formula & symmetry & system & theory & perpendicular strain ε$_⊥$ along the (110) normal [%] \\
\hline
GeS$_2$ & I$\bar{4}$2d & (110) in-plane biaxial strain of -1.2% & HSE & 1.139 \\
BaSiN$_2$ & I$\bar{4}$2d & (110) in-plane biaxial strain of +0.8% & r²SCAN & -0.953 \\
AlB$_2$N$_3$ & I$\bar{4}$m2 & (110) in-plane biaxial strain of +0.75% & r²SCAN & -0.550 \\
VSb2 & I4/mcm & -1% biaxial strain in the (110) plane & r²SCAN & 0.547 \\
chromium tungsten antimonide (Cr$_3$WSb$_8$) & P422 & (110) in-plane biaxial strain of -1.2% & r²SCAN & 0.674 \\
Ti-Pd compound Ti$_3$Pd$_5$ & P4/mmm & (110) in-plane biaxial strain of +1.6% & r²SCAN & -1.292 \\
T′-La2CuO4 & I4/mmm & +3% biaxial strain in the (110) plane & r²SCAN & -1.418 \\
LiIn$_2$SbTe$_2$ & I$\bar{4}$m2 & (110) in-plane biaxial strain of +1.5% & HSE & -1.559 \\
stannite Cu$_2$HgSiTe$_4$ & - & (110) in-plane biaxial strain of +1% & r²SCAN & -0.729 \\
chalcopyrite ZnGeAs2 & I-42d & +3.6% biaxial strain in the (110) plane & r²SCAN & -1.635 \\
K$_2$LiScI$_2$Br$_4$ & I4/m & (110) in-plane biaxial strain of +1.5% & r²SCAN & -1.184 \\
Ru-In compound RuIn$_3$ & P4$_2$/mnm & (110) in-plane biaxial strain of +1.2% & r²SCAN & -0.781 \\
ordered AgBr$_{0.2}$I$_{0.8}$ & I4/mmm & (110) in-plane biaxial strain of -2% & r²SCAN & 2.214 \\
α-cristobalite GeO$_2$ & P4$_1$2$_1$2 & (110) in-plane biaxial strain of +2% & r²SCAN & -1.071 \\
cassiterite (SnO$_2$) & - & (110) in-plane biaxial strain of +1.2% & r²SCAN & -0.452 \\
Ir5Ni & P4/mmm & -1% biaxial strain in the (110) plane & r²SCAN & 0.818 \\
Y-Pd-Ag compound Y$_2$PdAg & P4/mmm & (110) in-plane biaxial strain of +2% & r²SCAN & -1.959 \\
D022 NbAl$_3$ & - & (110) in-plane biaxial strain of -0.8% & r²SCAN & 0.209 \\
Mn-Fe-Co compound MnFe$_2$Co$_3$ & P4/mmm & (110) in-plane biaxial strain of +2.4% & r²SCAN & -1.403 \\
lanthanum nickel palladium arsenide (LaNiPdAs$_2$) & I$\bar{4}$m2 & (110) in-plane biaxial strain of +1% & GGA-PBEsol & -1.048 \\
lanthanum palladium zinc germanide (LaPdZnGe$_2$) & I$\bar{4}$m2 & (110) in-plane biaxial strain of +1% & r²SCAN & -0.894 \\
Lu-Sc-Zn-In compound LuScZnIn & I4/mmm & (110) in-plane biaxial strain of -1.5% & r²SCAN & 1.860 \\
infinite-layer CaCuO$_2$ & - & (110) in-plane biaxial strain of -0.8% & r²SCAN & 0.325 \\
Sc-Zn-Al compound Sc$_3$ZnAl$_2$ & P4/mmm & (110) in-plane biaxial strain of -1.5% & r²SCAN & 0.622 \\
NbSiAs & P4/nmm & (110) in-plane biaxial strain of -3% & r²SCAN & 1.258 \\
NbIr & P4/mmm & +1.6% biaxial strain in the (110) plane & r²SCAN & -2.171 \\
C11b Ti$_2$Pd & - & (110) in-plane biaxial strain of -0.75% & r²SCAN & 0.703 \\
stannite-type Cu$_2$MnSnS$_4$ & - & (110) in-plane biaxial strain of +1% & r²SCAN & -0.822 \\
V-Cr compound V$_2$Cr$_3$ & I4/mmm & (110) in-plane biaxial strain of +1% & r²SCAN & -1.064 \\
ordered Rb$_{0.5}$K$_{0.5}$LiSe & P4mm & (110) in-plane biaxial strain of -1.5% & r²SCAN & 0.645 \\
Pd-Cu-In-Sn compound Pd$_2$Cu$_2$InSn & I4mm & (110) in-plane biaxial strain of -0.8% & r²SCAN & 0.790 \\
LuSc3S4F4 & I4mm & +1.5% biaxial strain in the (110) plane & r²SCAN & -1.349 \\